formula; symmetry; theory; remark; result
trigonal Mg3Cu2Zn2P4 (magnesium copper zinc phosphide); P-3m1; HSE06+SOC; -; "undoped Seebeck coefficient at room temperature in the density-of-states scattering model 69 μV/K; undoped Seebeck coefficient at 600 K in the density-of-states scattering model 67 μV/K; undoped Seebeck coefficient at 900 K in the density-of-states scattering model 69 μV/K"
rock-salt AsHo; -; r2SCAN+SOC; The undoped crystal's own electrons and holes change the coefficient by 10 μV/K or more up to 10²⁰ per cm³ at 300 K, up to 10²¹ at 600 K and up to 10²¹ at 900 K, and the second set's often at heavier doping and lower temperature too. Those values, of which some even have their sign reversed, hang on the overlap, and on giving electrons and holes the same relaxation time. r2SCAN can close a real gap. In the DFT code and without spin-orbit coupling, HSE06 gives these bands no gap; "undoped Seebeck coefficient at room temperature in the density-of-states scattering model -6 μV/K; undoped Seebeck coefficient at 600 K in the density-of-states scattering model -11 μV/K; undoped Seebeck coefficient at 900 K in the density-of-states scattering model -14 μV/K"
BaLaAuTe2Se; Cmcm; r2SCAN+SOC; The undoped crystal's own electrons and holes change the coefficient by 10 μV/K or more up to 10¹⁸ per cm³ at 900 K, and the second set's often at heavier doping and lower temperature too. Those values hang on the gap, and on giving electrons and holes the same relaxation time. r2SCAN usually makes a gap too narrow. HSE06 gives these bands a gap of 1.31 eV; "undoped Seebeck coefficient at 600 K in the density-of-states scattering model 283 μV/K; undoped Seebeck coefficient at 900 K in the density-of-states scattering model 103 μV/K"
orthorhombic Ba2MgP2 (barium magnesium phosphide); Ibam; r2SCAN+SOC; The undoped crystal's own electrons and holes change the coefficient by 10 μV/K or more up to 10¹⁸ per cm³ at 900 K, and the second set's often at heavier doping and lower temperature too. Those values hang on the gap, and on giving electrons and holes the same relaxation time. r2SCAN usually makes a gap too narrow. HSE06 gives these bands a gap of 1.27 eV; "undoped Seebeck coefficient at 600 K in the density-of-states scattering model -399 μV/K; undoped Seebeck coefficient at 900 K in the density-of-states scattering model -372 μV/K"
monoclinic CuNbO3 (copper niobium oxide); C2/m; r2SCAN+SOC; "The undoped crystal's own electrons and holes change the coefficient by 10 μV/K or more up to 10¹⁹ per cm³ at 900 K, and the second set's often at heavier doping and lower temperature too. Those values, of which some even have their sign reversed, hang on the gap, and on giving electrons and holes the same relaxation time. r2SCAN usually makes a gap too narrow. HSE06 gives these bands a gap of 2.19 eV; The holes are so heavy that they may hop rather than move in bands, which the calculation assumes"; "undoped Seebeck coefficient at 600 K in the density-of-states scattering model -862 μV/K; undoped Seebeck coefficient at 900 K in the density-of-states scattering model -562 μV/K"
stannite-type Cu2GeS4Zn; -; r2SCAN+SOC; The undoped crystal's own electrons and holes change the coefficient by 10 μV/K or more up to 10¹⁹ per cm³ at 900 K, and the second set's often at heavier doping and lower temperature too. Those values hang on the gap, and on giving electrons and holes the same relaxation time. r2SCAN usually makes a gap too narrow. HSE06 gives these bands a gap of 1.64 eV; "undoped Seebeck coefficient at 600 K in the density-of-states scattering model -628 μV/K; undoped Seebeck coefficient at 900 K in the density-of-states scattering model -411 μV/K"
ThGeS; I4/mmm; HSE06+SOC; -; "undoped Seebeck coefficient at room temperature in the density-of-states scattering model 32 μV/K; undoped Seebeck coefficient at 600 K in the density-of-states scattering model 48 μV/K; undoped Seebeck coefficient at 900 K in the density-of-states scattering model 51 μV/K"
tetragonal SrSnTe2 (strontium tin telluride); P4/mmm; r2SCAN+SOC; The undoped crystal's own electrons and holes change the coefficient by 10 μV/K or more up to 10¹⁸ per cm³ at 600 K and up to 10¹⁹ at 900 K, and the second set's often at heavier doping and lower temperature too. Those values hang on the gap, and on giving electrons and holes the same relaxation time. r2SCAN usually makes a gap too narrow. HSE06 gives these bands a gap of 0.50 eV; "undoped Seebeck coefficient at room temperature in the density-of-states scattering model 210 μV/K; undoped Seebeck coefficient at 600 K in the density-of-states scattering model 140 μV/K; undoped Seebeck coefficient at 900 K in the density-of-states scattering model 89 μV/K"